Within r2SCAN meta-GGA, Y2CN2O2 (space group P6_3/mmc, no. 194) (+1.5% [0001] uniaxial strain) is found to have a lattice parameter a of 3.690 Å, a c-axis length of 16.61 Å, a mass density of 4.234 g/cm^3, an average nearest-neighbor distance ⟨d_NN⟩ of 1.795 Å, a distance from oxygen to the closest atom in its first coordination shell of 2.219 Å and a maximum first-shell bond length around oxygen of 2.331 Å.
Sr2Cu2HfSe5 (space group C2/m, no. 12) was studied in r2SCAN meta-GGA, where its mass density equals 6.213 g/cm^3, its average nearest-neighbor distance ⟨d_NN⟩ equals 2.569 Å, its lattice parameter a equals 13.55 Å, its lattice constant b equals 4.031 Å, its c-axis length equals 9.557 Å and its conventional unit cell angle β equals 116.2 deg.
PdHgS2 (space group P3m1, no. 156) was studied in HSE06 hybrid DFT (remark: doubtful: it relaxed to a cell whose proportions differ from the given one's by over 8%), where its volume equals 23.9 Å³ per atom.
ZrWGeSi3 (space group P4mm, no. 99) was studied in r2SCAN meta-GGA, where its volume equals 15.3 Å³ per atom.